First-principles data

## atomic I adsorbed on Si-terminated NbSi<sub>2</sub>(10-12) precovered with 9.8 Si per nm², A = 1.53 nm²
rev-vdW-DF2 results
shortest I-Si distance (adsorbate I, surface Si): 2.53 Å

## adsorbed I atom on the Si-terminated Mo<sub>3</sub>Si(110) surface precovered with 7.4 Br atoms/nm², A = 1.35 nm²
rev-vdW-DF2 results
remark: the layer rearranges into a higher form than its reference, and a lower one may exist
shortest I-Si distance (adsorbate I, surface Si): 2.60 Å
shortest I-Mo distance (adsorbate I, surface Mo): 2.89 Å